{"formula": "CuCdGaS3", "sg": "Cc", "case": "(22-1) facet", "xc": "r2SCAN+rVV10", "surface energy [J/m²]": 0.72}
{"formula": "ErTl", "sg": "Pm-3m", "xc": "isotropic Eliashberg theory in r2SCAN", "superconducting temperature by isotropic Eliashberg theory [K]": 0.2}